According to MACE-MPA-0 (machine-learned potential), Cu5NiAl6 [P2/m, #10] (remark: doubtful: it relaxed to a cell whose proportions differ from the given one's by over 8%) has a ΔEf of -0.26 eV/atom.